First-principles data

Within DFT (r2SCAN), Sc2InN3 (scandium indium nitride) in I4/mmm, tetragonal (at 10 GPa) is found to have a frequency of the lowest Γ-point optical mode (negative values denote imaginary frequencies) of 144.9 cm^-1, an average κ_L at 300 K of 26.49 W/mK, a lattice thermal conductivity perpendicular to the c axis at 300 K of 30.52 W/mK and a directionally averaged lattice thermal conductivity at 300 K without isotope scattering of 26.52 W/mK.
Within DFT-PBEsol, Ge2 N4 Si1 in Fd-3m, cubic is found to have a frequency of the lowest Γ-point optical mode (negative values denote imaginary frequencies) of 143.9 cm^-1, an average κ_L at 300 K of 49.15 W/mK and a directionally averaged lattice thermal conductivity at 300 K without isotope scattering of 52.28 W/mK.
Within DFT (r2SCAN), VMo2W3 intermetallic in P4/mmm, tetragonal is found to have a frequency of the lowest Γ-point optical mode (negative values denote imaginary frequencies) of 93.07 cm^-1.
V6Mo intermetallic in R-3, rhombohedral (+1.5% biaxial strain in the (0001) plane) was studied in DFT (r2SCAN), where its frequency of the lowest Γ-point optical mode (negative values denote imaginary frequencies) equals 153.8 cm^-1.
Ag3BiSe4 (silver bismuth selenide) in I-42m, tetragonal was studied in DFT (r2SCAN), where its frequency of the lowest Γ-point optical mode (negative values denote imaginary frequencies) equals 26.71 cm^-1.
Cs2 F5 Nb1 O1 in I4mm, tetragonal was studied in DFT (r2SCAN), where its frequency of the lowest Γ-point optical mode (negative values denote imaginary frequencies) equals 31.68 cm^-1, its ε_∞ (isotropic average) equals 2.177, its isotropically averaged refractive index n(λ → ∞) equals 1.475 and its extraordinary minus ordinary refractive index equals 0.037.
Within rVV10, S1 Se5 Sn3 in R3, rhombohedral (+3.6% shear strain between [1-100] and [11-20]) is found to have a frequency of the lowest Γ-point optical mode (negative values denote imaginary frequencies) of 54.33 cm^-1.
TaIrSi (tantalum iridium silicide) in F-43m, cubic was studied in DFT-PBEsol, where its frequency of the lowest Γ-point optical mode (negative values denote imaginary frequencies) equals 201.3 cm^-1, its ε_∞ (isotropic average) equals 17.80, its average κ_L at 300 K equals 51.35 W/mK, its directionally averaged lattice thermal conductivity at 300 K without isotope scattering equals 51.83 W/mK, its isotropically averaged refractive index n(λ → ∞) equals 4.220 and its extraordinary minus ordinary refractive index equals 0.000.
FeO4 (iron oxide) in I-42m, tetragonal (at 6 GPa) was studied in PET-OMat-S+D3(BJ) (machine-learned potential), where its frequency of the lowest Γ-point optical mode (negative values denote imaginary frequencies) equals 56.98 cm^-1.
Within PET-OMat-S (machine-learned potential), NiCu2Sn2 intermetallic in P-6m2, hexagonal is found to have a frequency of the lowest Γ-point optical mode (negative values denote imaginary frequencies) of 87.88 cm^-1.
Within HSE12, Pt3Rh intermetallic in Pm-3m, cubic is found to have a frequency of the lowest Γ-point optical mode (negative values denote imaginary frequencies) of 131.9 cm^-1.
BaV2O6 (barium vanadium oxide) in Pbam, orthorhombic (on the lattice of BaNb2O6) was studied in DFT (r2SCAN), where its frequency of the lowest Γ-point optical mode (negative values denote imaginary frequencies) equals -487.5 cm^-1.
Within hybrid DFT (HSE06), ScInSnAl in Pmmm is found to have a frequency of the lowest Γ-point optical mode (negative values denote imaginary frequencies) of 34.21 cm^-1.
Within hybrid DFT (HSE06), Nb3W5 intermetallic in Im-3m, cubic is found to have a frequency of the lowest Γ-point optical mode (negative values denote imaginary frequencies) of 147.5 cm^-1.
Within EAM (force field), WPt2Cu intermetallic in Pmmm, orthorhombic is found to have a frequency of the lowest Γ-point optical mode (negative values denote imaginary frequencies) of 61.83 cm^-1.
Within MACE-MPA-0 (machine-learned potential), LaLuO3 in Pnma is found to have a frequency of the lowest Γ-point optical mode (negative values denote imaginary frequencies) of 72.03 cm^-1.
15R-ZnS in R3m (-3% uniaxial strain along [1-100]) was studied in DFT-PBEsol, where its frequency of the lowest Γ-point optical mode (negative values denote imaginary frequencies) equals 46.71 cm^-1, its ε_∞ (isotropic average) equals 6.058 and its isotropically averaged refractive index n(λ → ∞) equals 2.461. Experiment gives unstrained ZnS (phase not stated) an electronic permittivity of 5.14 (298 K) and a refractive index of 2.356 (298 K).
Within DFT (r2SCAN), CuZr2 intermetallic in C2/m, monoclinic (at 5 GPa) is found to have a frequency of the lowest Γ-point optical mode (negative values denote imaginary frequencies) of 99.47 cm^-1.
Hg2Zn3S3Se2 in R3m was studied in DFT (r2SCAN), where its frequency of the lowest Γ-point optical mode (negative values denote imaginary frequencies) equals 18.15 cm^-1.
CuSiO3 in Pmma (+1.5% uniaxial strain along [010]) was studied in rVV10 (remark: not the ground state), where its frequency of the lowest Γ-point optical mode (negative values denote imaginary frequencies) equals 46.66 cm^-1.
Within DFT-PBEsol, rhombohedral KNbO3 in R3m (+0.8% biaxial strain in the (11-20) plane) is found to have a frequency of the lowest Γ-point optical mode (negative values denote imaginary frequencies) of 171.7 cm^-1, an average κ_L at 300 K of 8.011 W/mK, a lattice thermal conductivity perpendicular to the c axis at 300 K of 8.332 W/mK, a phonon thermal conductivity along the c-axis at 300 K of 7.368 W/mK and a directionally averaged lattice thermal conductivity at 300 K without isotope scattering of 8.056 W/mK. Measurements on unstrained KNbO3 (orthorhombic, Amm2) find a thermal conductivity of 4 W/(m K).
C1 Ge1 Si6 in R3m, rhombohedral (+1.6% uniaxial strain along [1-100]) was studied in PET-OMat-S (machine-learned potential), where its frequency of the lowest Γ-point optical mode (negative values denote imaginary frequencies) equals 86.47 cm^-1.
ordered Hf0.5Zr2.5Rh2Cu in I4mm, tetragonal (+1.5% biaxial strain in the (110) plane) was studied in DFT-PBEsol, where its frequency of the lowest Γ-point optical mode (negative values denote imaginary frequencies) equals 35.15 cm^-1.
WC-type NbN in P-6m2, hexagonal was studied in HSEsol, where its frequency of the lowest Γ-point optical mode (negative values denote imaginary frequencies) equals 562.7 cm^-1.
Ta2VCN2 in Ama2 was studied in DFT-PBEsol, where its frequency of the lowest Γ-point optical mode (negative values denote imaginary frequencies) equals 131.3 cm^-1, its EPC constant λ equals 0.351 and its electron MFP at 300 K equals 7.022 nm.
Within DFT (r2SCAN), B20 RuGe (-3% uniaxial strain along [001], other dimensions held) is found to have a frequency of the lowest Γ-point optical mode (negative values denote imaginary frequencies) of 120.2 cm^-1.
Within DFT (r2SCAN), Ag1 Ba1 F1 Se1 in P4/nmm, tetragonal (+3% uniaxial strain along [100]) is found to have a frequency of the lowest Γ-point optical mode (negative values denote imaginary frequencies) of 44.34 cm^-1.
Within DFT-PBEsol, Cd3 S1 Se2 in P31m, trigonal is found to have a frequency of the lowest Γ-point optical mode (negative values denote imaginary frequencies) of 35.48 cm^-1, an average κ_L at 300 K of 6.818 W/mK, a lattice thermal conductivity perpendicular to the c axis at 300 K of 6.788 W/mK, a phonon thermal conductivity along the c-axis at 300 K of 6.879 W/mK and a directionally averaged lattice thermal conductivity at 300 K without isotope scattering of 6.978 W/mK.
Within DFT-PBEsol, LaNiGe3 in I4mm is found to have a frequency of the lowest Γ-point optical mode (negative values denote imaginary frequencies) of 106.7 cm^-1.
Al1 As4 B1 Ga2 in P3m1, trigonal was studied in DFT (r2SCAN), where its frequency of the lowest Γ-point optical mode (negative values denote imaginary frequencies) equals 55.58 cm^-1, its average κ_L at 300 K equals 19.70 W/mK, its lattice thermal conductivity perpendicular to the c axis at 300 K equals 21.54 W/mK, its phonon thermal conductivity along the c-axis at 300 K equals 16.03 W/mK and its directionally averaged lattice thermal conductivity at 300 K without isotope scattering equals 19.99 W/mK.
Within DFT-PBEsol, Sr3InO in Pm-3m (+1% biaxial strain in the (001) plane) is found to have a frequency of the lowest Γ-point optical mode (negative values denote imaginary frequencies) of 81.31 cm^-1, a basal-plane resistivity due to electron-phonon scattering at 300 K of 91.50 μΩ-cm, a phonon-limited electrical resistivity ρ_c at 300 K of 86.44 μΩ-cm, an EPC constant λ of 0.512 and an electron MFP at 300 K of 3.377 nm.
Within DFT-PBEsol, Ge1 O4 Ti1 in I-4m2, tetragonal is found to have a frequency of the lowest Γ-point optical mode (negative values denote imaginary frequencies) of 187.0 cm^-1, an average κ_L at 300 K of 19.46 W/mK, a lattice thermal conductivity perpendicular to the c axis at 300 K of 21.75 W/mK, a phonon thermal conductivity along the c-axis at 300 K of 14.89 W/mK and a directionally averaged lattice thermal conductivity at 300 K without isotope scattering of 19.77 W/mK.